Calculated properties

Calculations on NaAlHf2O6 [R3] with r2SCAN+rVV10 yield a me* of 1.56 mₑ.